Calculated properties

LAK on r2SCAN geometries run on amorphous In-Zn oxide (In:Zn = 5:1), O atom (bonded to 3 In and 1 Zn; 3.15 Å from the defect) at interstitial H (charge -1; as H on metal; nearest metals In at 1.9 Å, In at 2.0 Å, Zn at 2.7 Å, In at 3.2 Å and In at 3.4 Å) (remark: such values missed their lab check; a learned potential made the glass; usually not the lowest form at this charge; the sign means little, as η is near 1) finished: nuclear quadrupole coupling constant C_Q of ¹⁷O = -1.72 MHz
LAK on r2SCAN geometries run on amorphous In-Ga-Zn oxide (In:Ga:Zn = 5:1:6), O atom (bonded to 4 In at 2.11 to 2.39 Å), defect-free, quenched sample 6 (remark: such values missed their lab check; a learned potential made the glass) finished: nuclear quadrupole coupling constant C_Q of ¹⁷O = -3.12 MHz
LAK on r2SCAN geometries run on a-In–Ga–Zn–O with cation ratio In:Ga:Zn = 1:3:6, O atom (neighbours Ga at 1.91 Å (which has 4 O), Zn at 1.92 Å (3 O), Zn at 2.07 Å (4 O), Zn at 2.39 Å (5 O); 2.42 Å from the defect) at an O vacancy holding one H (charge +1; as H on metal; the missing O was bonded to 1 Ga and 3 Zn; nearest metals Ga at 1.7 Å, Zn at 2.0 Å, Zn at 2.1 Å, Zn at 2.6 Å and Zn at 3.4 Å) (remark: such values missed their lab check; a learned potential made the glass) finished: nuclear quadrupole coupling constant C_Q of ¹⁷O = 4.14 MHz, asymmetry parameter η of the electric field gradient tensor = 0.64
r2SCAN with semicore states run on amorphous In-Ga-O with In:Ga = 3:1, O atom (bonded to 1 In and 2 Ga at 1.84 to 2.12 Å), defect-free, quenched sample 5 (remark: such values missed their lab check; a learned potential made the glass) finished: nuclear quadrupole coupling constant C_Q of ¹⁷O = 5.41 MHz
HSE06 on r2SCAN geometries run on amorphous In-Ga-O with In:Ga = 1:5, O atom (bonded to 3 Ga; 3.24 Å from the defect) at an O vacancy with two H 4.0 and 5.8 Å away (charge +2; as one H on metal and a hydroxyl; the missing O was bonded to 3 Ga; the metals nearest to the vacant site are Ga at 2.1 Å, Ga at 2.2 Å, Ga at 2.6 Å, Ga at 2.8 Å and Ga at 3.0 Å) (remark: such values missed their lab check; a learned potential made the glass; includes a lasting rearrangement of the glass) finished: nuclear quadrupole coupling constant C_Q of ¹⁷O = 5.31 MHz
r2SCAN with semicore states run on a-In–Ga–Zn–O with cation ratio In:Ga:Zn = 2:1:2, O atom (bonded to 3 In and 1 Zn at 2.06 to 2.23 Å), defect-free, quenched sample 6 (remark: such values missed their lab check; a learned potential made the glass) finished: nuclear quadrupole coupling constant C_Q of ¹⁷O = -3.44 MHz
r2SCAN meta-GGA run on amorphous Ga-Zn oxide (Ga:Zn = 1:5), O atom (bonded to 2 Ga and 1 Zn; 3.52 Å from the defect) at an O vacancy holding one H (charge +1; as H on metal; the missing O was bonded to 1 Ga and 3 Zn; nearest metals Ga at 1.8 Å, Zn at 2.1 Å, Zn at 2.6 Å, Zn at 2.8 Å and Ga at 3.2 Å) (remark: such values missed their lab check; a learned potential made the glass) finished: nuclear quadrupole coupling constant C_Q of ¹⁷O = 5.54 MHz, asymmetry parameter η of the electric field gradient tensor = 0.66
r2SCAN meta-GGA run on a-In–Ga–Zn–O with cation ratio In:Ga:Zn = 2:3:1, O atom (bonded to 1 In and 2 Ga; 2.79 Å from the defect) at an O vacancy holding two H (charge 0; as two H on metals; the missing O was bonded to 1 In, 2 Ga and 1 Zn; nearest metals Ga at 2.0 Å, Ga at 2.2 Å, In at 2.3 Å, Zn at 2.8 Å and Ga at 3.4 Å) (remark: such values missed their lab check; a learned potential made the glass) finished: nuclear quadrupole coupling constant C_Q of ¹⁷O = 6.14 MHz, asymmetry parameter η of the electric field gradient tensor = 0.40
LAK on r2SCAN geometries run on a-In–Ga–Zn–O with cation ratio In:Ga:Zn = 1:2:1, O atom (bonded to 3 Ga and 1 Zn at 1.88 to 2.29 Å), defect-free, quenched sample 8 (remark: such values missed their lab check; a learned potential made the glass) finished: nuclear quadrupole coupling constant C_Q of ¹⁷O = 3.13 MHz
LAK on r2SCAN geometries run on amorphous In-Zn-O with In:Zn = 1:5, O atom (bonded to 4 Zn at 1.98 to 2.14 Å), defect-free, quenched sample 5 (remark: such values missed their lab check; a learned potential made the glass; the sign means little, as η is near 1) finished: nuclear quadrupole coupling constant C_Q of ¹⁷O = -3.28 MHz
LAK on r2SCAN geometries run on amorphous In-Ga-O with In:Ga = 1:2, O atom (bonded to 1 In and 3 Ga; 2.82 Å from the defect) at an O vacancy (charge 0; the missing O was bonded to 2 In and 2 Ga; nearest metals In at 1.8 Å, Ga at 2.1 Å, Ga at 2.1 Å, In at 2.6 Å and Ga at 3.3 Å) (remark: such values missed their lab check; a learned potential made the glass) finished: nuclear quadrupole coupling constant C_Q of ¹⁷O = -3.53 MHz
LAK on r2SCAN geometries run on amorphous In-Ga-Zn oxide (In:Ga:Zn = 1:4:1), O atom (bonded to 2 In and 2 Ga; 3.32 Å from the defect) at interstitial H (charge +1; as a hydroxyl; nearest metals Zn at 2.5 Å, Ga at 2.6 Å, In at 2.6 Å, Ga at 2.8 Å and Ga at 2.8 Å) (remark: such values missed their lab check; a learned potential made the glass; includes a lasting rearrangement of the glass) finished: nuclear quadrupole coupling constant C_Q of ¹⁷O = 1.22 MHz
r2SCAN with semicore states run on amorphous Ga-Zn-O with Ga:Zn = 2:1, O atom (bonded to 2 Ga and 1 Zn at 1.84 to 2.05 Å), defect-free, quenched sample 5 (remark: such values missed their lab check; a learned potential made the glass) finished: nuclear quadrupole coupling constant C_Q of ¹⁷O = -5.19 MHz
HSE06 on r2SCAN geometries run on a-In–Ga–Zn–O with cation ratio In:Ga:Zn = 1:3:2, O atom (bonded to 1 In, 2 Ga and 1 Zn; 3.58 Å from the defect) at interstitial H (charge +1; as a hydroxyl; nearest metals Ga at 2.5 Å, Ga at 2.5 Å, Ga at 3.3 Å, Zn at 3.4 Å and Ga at 3.5 Å) (remark: such values missed their lab check; a learned potential made the glass) finished: nuclear quadrupole coupling constant C_Q of ¹⁷O = 3.08 MHz
HSE06 on r2SCAN geometries run on amorphous Ga-Zn-O with Ga:Zn = 5:1, O atom (bonded to 2 Ga and 1 Zn; 3.13 Å from the defect) at an O vacancy holding two H (charge +2; as one H on metal and a hydroxyl; the missing O was bonded to 3 Ga; nearest metals Ga at 1.6 Å, Ga at 2.6 Å, Ga at 3.0 Å, Ga at 3.3 Å and Ga at 3.3 Å) (remark: such values missed their lab check; a learned potential made the glass) finished: nuclear quadrupole coupling constant C_Q of ¹⁷O = 4.88 MHz
r2SCAN meta-GGA run on amorphous In-Ga-O with In:Ga = 1:1, O atom (bonded to 3 In and 1 Ga; 3.47 Å from the defect) at an O vacancy with one H 4.3 Å away (charge -1; as H on metal; the missing O was bonded to 1 In and 2 Ga; the metals nearest to the vacant site are Ga at 1.6 Å, Ga at 1.7 Å, In at 1.8 Å, Ga at 2.7 Å and Ga at 4.2 Å) (remark: such values missed their lab check; a learned potential made the glass; metals trap two of the electrons, and in HSE06 such forms are almost never as stable as charge +1) finished: nuclear quadrupole coupling constant C_Q of ¹⁷O = -4.25 MHz, asymmetry parameter η of the electric field gradient tensor = 0.42
LAK on r2SCAN geometries run on amorphous In-Ga oxide (In:Ga = 2:1), O atom (bonded to 3 In and 1 Ga at 1.84 to 2.34 Å), defect-free, quenched sample 5 (remark: such values missed their lab check; a learned potential made the glass) finished: nuclear quadrupole coupling constant C_Q of ¹⁷O = 2.23 MHz
HSE06 on r2SCAN geometries run on amorphous Ga-Zn-O with Ga:Zn = 1:1, O atom (bonded to 4 Zn; 2.91 Å from the defect) at an O vacancy (charge 0; the missing O was bonded to 1 Ga and 3 Zn; nearest metals Zn at 1.6 Å, Ga at 1.6 Å, Zn at 1.8 Å, Ga at 3.0 Å and Zn at 3.0 Å) (remark: such values missed their lab check; a learned potential made the glass) finished: nuclear quadrupole coupling constant C_Q of ¹⁷O = 3.23 MHz
LAK on r2SCAN geometries run on a-In–Ga–Zn–O with cation ratio In:Ga:Zn = 1:1:2, O atom (bonded to 1 Ga and 2 Zn; 2.93 Å from the defect) at an O vacancy (charge 0; the missing O was bonded to 2 Ga and 1 Zn; nearest metals Zn at 1.5 Å, Ga at 1.8 Å, Ga at 2.1 Å, Zn at 3.1 Å and Zn at 3.3 Å) (remark: such values missed their lab check; a learned potential made the glass; includes a lasting rearrangement of the glass) finished: nuclear quadrupole coupling constant C_Q of ¹⁷O = 3.77 MHz
r2SCAN meta-GGA run on amorphous In-Zn-O with In:Zn = 1:3, O atom (bonded to 3 In and 1 Zn; 2.74 Å from the defect) at an O vacancy (charge +2; the missing O was bonded to 1 In and 3 Zn; nearest metals Zn at 2.3 Å, In at 2.3 Å, Zn at 2.6 Å, Zn at 2.7 Å and Zn at 2.7 Å) (remark: such values missed their lab check; a learned potential made the glass) finished: nuclear quadrupole coupling constant C_Q of ¹⁷O = 1.83 MHz, asymmetry parameter η of the electric field gradient tensor = 0.37
HSE06 on r2SCAN geometries run on amorphous In-Ga-Zn oxide (In:Ga:Zn = 3:2:1), O atom (bonded to 1 In and 2 Ga; 3.84 Å from the defect) at an O vacancy holding one H (charge -1; as H on metal; the missing O was bonded to 1 In, 1 Ga and 1 Zn; nearest metals In at 1.7 Å, Ga at 1.8 Å, Ga at 2.7 Å, Ga at 3.1 Å and In at 3.7 Å) (remark: such values missed their lab check; a learned potential made the glass; metals trap two of the electrons, and in HSE06 such forms are almost never as stable as charge +1; includes a lasting rearrangement of the glass) finished: nuclear quadrupole coupling constant C_Q of ¹⁷O = 6.22 MHz
r2SCAN meta-GGA run on amorphous In-Zn-O with In:Zn = 1:2, O atom (bonded to 4 Zn; 2.98 Å from the defect) at an O vacancy (charge +2; the missing O was bonded to 4 Zn; nearest metals Zn at 2.0 Å, Zn at 2.4 Å, Zn at 2.8 Å, Zn at 2.8 Å and Zn at 3.1 Å) (remark: such values missed their lab check; a learned potential made the glass; includes a lasting rearrangement of the glass) finished: nuclear quadrupole coupling constant C_Q of ¹⁷O = 1.92 MHz, asymmetry parameter η of the electric field gradient tensor = 0.69
LAK on r2SCAN geometries run on amorphous In-Zn-O with In:Zn = 1:1, O atom (bonded to 2 In and 2 Zn; 2.61 Å from the defect) at an O vacancy holding two H (charge 0; as two H on metals; the missing O was bonded to 3 In and 1 Zn; nearest metals Zn at 1.9 Å, In at 2.1 Å, In at 2.2 Å, In at 2.8 Å and In at 3.0 Å) (remark: such values missed their lab check; a learned potential made the glass) finished: nuclear quadrupole coupling constant C_Q of ¹⁷O = 2.11 MHz
r2SCAN meta-GGA run on amorphous In-Zn-O with In:Zn = 2:1, O atom (bonded to 3 In and 1 Zn; 2.91 Å from the defect) at interstitial H (charge -1; as H on metal; nearest metals In at 1.9 Å, In at 2.0 Å, Zn at 2.9 Å, In at 3.1 Å and In at 3.1 Å) (remark: such values missed their lab check; a learned potential made the glass; usually not the lowest form at this charge) finished: nuclear quadrupole coupling constant C_Q of ¹⁷O = -2.27 MHz, asymmetry parameter η of the electric field gradient tensor = 0.61